Calculated properties

| formula | symmetry | case | functional | remark | result |
|---|---|---|---|---|---|
| 4H-SiC | No. 186 | (Be_Si–Sc_Si) defect complex, 4H polytype, charge 0, spin 1/2, on the quasi-cubic site of Si and the quasi-cubic site of Si, about C1 symmetry, nucleus: C with 4 Si at 1.88 to 1.89 Å, 2.88 Å from the atom with the most spin | PBEsol on HSE06 geometries | - | isotropic HFCC for ¹³C 9.64 MHz; dipolar ¹³C hyperfine coupling constant T (A∥ = a_iso + 2T) 3.75 MHz; N↑ − N↓ in the atom's Voronoi cell 0.035 electrons |
| Si-I | - | (Sn_Si–Ni_i) defect complex, charge +1, spin 1/2, about Cs symmetry, nucleus: Si with 4 Si at 2.36 Å, 5.9 Å from the atom with the most spin, mean of 2 alike | PBEsol on HSE06 geometries | sensitive to the k-mesh; the isotropic part lacks core polarization | isotropic hyperfine interaction with the ²⁹Si nucleus -4.04 MHz; ²⁹Si dipolar hyperfine coupling T (A∥ = a_iso + 2T) -2.15 MHz |
| 4H-SiC (P63mc) with a substitutional Ti concentration of 1.3×10²¹/cm³ (2.78% of C lattice sites) | - | periodically repeated neutral dopants, k site coordinated by 4 Si, r2SCAN lattice constants of the pristine host, site symmetry m, no SOC | LAK on r²SCAN geometries | not checked against measurements | computed mean position of the second-lowest impurity band in the band gap with respect to the valence band top 1.38 eV; computed bottom of the second-lowest impurity band in the gap above the valence band edge 1.27 eV; computed upper edge of the second-lowest in-gap impurity band relative to the VBM 1.50 eV; filling fraction of the second-lowest in-gap impurity band 100 %; fraction of the second-lowest impurity band in the gap localized on Ti 47 %; percentage of the second-lowest in-gap impurity band on the neighbors of Ti 22 % |
| an O vacancy with added F near the interface of monoclinic HfO2(001) on amorphous SiO2 | - | 0.2 Å into the monoclinic HfO2 from interface 1 | HISS | one site in one model; the defect moves or rebonds away from this site; includes a wider rearrangement of the stack; not checked against measurements | Eb(F) at constant q = 0 (vs. free F atom, Eb > 0 means bound) 5.43 eV |
| perovskite SrZrO3 with 1 Sr vacancy and 1 O vacancy in 8 formula units | - | lowest arrangement found, stress-free, space group Pm, pseudocubic axes a ≤ b ≤ c | DFT-PBEsol | the same calculation in PBEsol on the r2SCAN+rVV10 structure missed its lab check | ε∞,aa 4.53; clamped-ion permittivity along the b axis 4.57; high-frequency dielectric constant along c 4.40 |
| amorphous In-Zn oxide (In:Zn = 2:1) | - | O atom (bonded to 2 In and 1 Zn; to 3 In and 1 Zn without the defect; 3.45 Å from the defect) at an O vacancy holding two H (charge +2; as one H on metal and a hydroxyl; the missing O was bonded to 4 In; nearest metals In at 1.9 Å, In at 2.4 Å, In at 2.5 Å, In at 2.9 Å and Zn at 3.5 Å) | DFT-r2SCAN | such values missed their lab check; a learned potential made the glass | C_Q(¹⁷O) 3.60 MHz; quadrupolar asymmetry parameter ηQ 0.45 |
| AlEt3 adsorbed on bare wurtzite ZnO(10-10) | - | molecular adsorbate, areal density 0.75 nm⁻² | HSE06-D3//r²SCAN+rVV10 | not checked against measurements; counts from the monomer, though the vapour can be largely dimers | ΔE_ads (negative means binding) -2.96 eV |
| gaseous IrCp(NCMe)⁺ | - | doublet, rearranged, cation of: (acetonitrile)(cyclopentadienyl)iridium | ωB97X-D3(BJ) | - | d_min(Ir–C) 2.115 Å; internuclear separation R(Ir–N) 2.014 Å |
| 2H-MoSe2 | No. 194 | Pd_Mo | r²SCAN+rVV10 | - | Bader charge on Pd for defect charge state q = -1 0.13 e |
| single O atom inserted into amorphous Zr41Si11N48 | - | saddle point that sets the percolation threshold energy in one cell, nearby Zr at 2.01, 2.04 and 2.14 Å, not ZPE-corrected | PBEsol on rescaled r²SCAN geometries | not checked against measurements; the glass itself settled at a site, which makes this unsure; a most stable site has a host atom moved to another place, and a lower one may have been missed; for H in metallic glasses such barriers are mostly above the measured ones; a learned potential made the glass | energy barrier to diffusion E_diff 2.73 eV |
| gaseous MnO2Cl | - | name: chlorodioxomanganese | binary-encounter-Bethe (BEB) theory on G0W0 levels//ωB97X-D3(BJ) | not checked against measurements; a ground state's spin is unsure | total electron-impact ionization cross section at 100 eV 9.24 Å²; total electron-impact ionization cross section at 200 eV 7.95 Å²; total electron-impact ionization cross section at 500 eV 5.03 Å²; total electron-impact ionization cross section at 1000 eV 3.15 Å² |
| gas-phase reaction MoH2Cp2 + Si(OOH)(OSiH3)3 → MoH(OOSi(OSiH3)3)Cp2 + H2 | - | second reactant: a molecular model of a hydroperoxide; surface modeled: silica | transition-state theory with Eckart tunneling on ωB97M-V//ωB97X-D3(BJ) | not checked against measurements; another of the model's groups binds in the highest saddle, which may lie too low | log10 of the fraction of collisions leading to reaction at 100 °C (high-pressure limit) -24.7; log10 of the fraction of collisions leading to reaction at 200 °C (high-pressure limit) -21.0; log10 of the fraction of collisions leading to reaction at 300 °C (high-pressure limit) -18.5; log10 of the fraction of collisions leading to reaction at 400 °C (high-pressure limit) -16.8 |
| Ge adatom on a freestanding 2H-MoTe2 monolayer | - | - | r²SCAN+rVV10 + SOC | such values missed their lab check | (0/−) thermodynamic transition level above the valence band edge 1.29 eV; (0/−) thermodynamic transition level below the conduction band edge -0.26 eV; charge-state transition energy E(0/-1) on the absolute vacuum scale -3.65 eV |
| tetragonal SrTiO3 | - | Au_Ti, charge -1, atom: O with 1 Ti at 1.95 Å, 1 Au at 2.01 Å and 4 Sr at 2.59 to 2.98 Å, 2.0 Å from the defect | DFT-r2SCAN | - | ground-state q_Bader(O) -1.18 e; change in O Bader charge relative to the perfect crystal 0.13 e |
| reaction Al(C2H5)(acac)* → Al(acac)* + C2H5* on Al/Ru-terminated RuAl(110) | - | acac: acetylacetonate | RPBE//rev-vdW-DF2 | the top lies below the separated reactants or products | reaction barrier measured from the adsorbed reactant -0.31 eV |
| layer of atomically adsorbed P on θ-CuAl2(101) terminated by both Al and Cu | - | lateral cell area: 1.41 nm² | rev-vdW-DF2 | not checked against measurements | mean formation energy per adsorbate at 0.7 per nm², against PH3(g) and H2(g) -0.80 eV; mean formation energy per adsorbate at 2.1 per nm², against PH3(g) and H2(g) -0.95 eV; mean formation energy per adsorbate at 4.3 per nm², against PH3(g) and H2(g) -0.94 eV |
| baddeleyite (ZrO2) | - | Li_Zr, charge -2, spin 1/2, about C1 symmetry, nucleus: O with 3 Zr at 2.05 to 2.20 Å, 2.72 Å from the atom with the most spin | DFT-HSE06 | this charge is never the stable one; the sign means little, as η is near 1 | electric quadrupole interaction constant eQV_zz/h of O-17 -1.12 MHz; electric field gradient asymmetry parameter 0.96 |
| fcc Cu with Cl at its Σ27 (115)[1-10] symmetric tilt grain boundary | - | substitutional (Cu replaced), solute loading 1.0 atoms per nm² | PBEsol + Landauer transport | the same calculation in r2SCAN missed its lab check on pure metals' clean boundaries; may depend on the cell's size; the solute changed the boundary's structure; may not be converged; the boundary changed form in its last relaxation | ΔγGB (specific resistance change from the clean GB) 0.133 fΩ m²; areal resistance 0.255 fΩ m²; electron reflection coefficient R (mean) 22.4 %; Landauer G/A 0.8788 ×10¹⁵ S/m² |
| volume diffusion of Nb in fcc Ir | - | - | RPBE | the same calculation in r2SCAN missed its lab check | Nb–V pair migration energy (Ir sites) 2.63 eV |
| cubic TaC | No. 225 | vacancy-mediated migration of In, at a C lattice site with a paired C vacancy, rich limits bounded by the pure elements or by spontaneously forming vacancies, no competing compounds included | DFT-r2SCAN | this method missed its lab check; diffusion in real samples may be far faster | activation energy of diffusion with equilibrium vacancies, Ta-rich 2.89 eV; activation energy of diffusion with equilibrium vacancies, C-rich 3.52 eV |
| zinc-blende InP | - | (Cd_In–P_In) defect complex, lowest formation energy configuration for each q | DFT-HSE06 | - | (0/-1) charge transition level above the VBM at -1.5% hydrostatic volume change 1.294 eV; charge transition level ε(0/-1) relative to the VBM at -2% biaxial strain in the (001) plane, most favorable defect orientation 1.236 eV; defect level E(0/-1) − Ev in the most stable orientation, uniaxially stressed along [110] to -1% strain 1.245 eV; defect level E(0/-1) − Ev in the most stable orientation, uniaxially stressed along [110] to +1% strain 1.268 eV |
| zinc-blende GaAs | No. 216 | (As_Ga–Ga_As) defect complex, charge -1, spin 1/2, about C3v symmetry, nucleus: As with 3 Ga at 2.46 Å and 1 As at 2.52 Å, with the most spin, mean of 3 alike | DFT-HSE06 | this charge is never the stable one | ⁷⁵As nuclear quadrupole coupling constant 89.6 MHz; electric field gradient asymmetry parameter 0.17; N↑ − N↓ in the atom's Voronoi cell 0.150 electrons; atomic s spin population ρs (PAW sphere) 0.012 electrons; p-orbital spin population in the atom's PAW sphere 0.067 electrons; integrated d spin density inside the atomic PAW sphere 0.001 electrons |
| C | Fd-3m | O on C's site next to S on C's site, charge +1, Cs symmetry | HSE06 at r²SCAN's lattice | - | average O–C bond length over 2 bonds to the defect O 1.386 Å; average S–C bond length over 3 bonds to the defect S 1.691 Å |
| In-Ga-Zn oxide (amorphous, 1:3:2 metal atomic ratio) | - | Zn atom (bonded to 4 O; 3.23 Å from the defect) at interstitial H (charge -1; as a hydroxyl; nearest metals Zn at 2.6 Å, Zn at 2.7 Å, Ga at 2.7 Å, In at 2.8 Å and Ga at 2.9 Å) | HSE06 on r²SCAN geometries | such values missed their lab check; a learned potential made the glass; metals trap two of the electrons, and in HSE06 such forms are almost never as stable as charge +1 | nuclear quadrupole coupling constant C_Q of ⁶⁷Zn 13.7 MHz |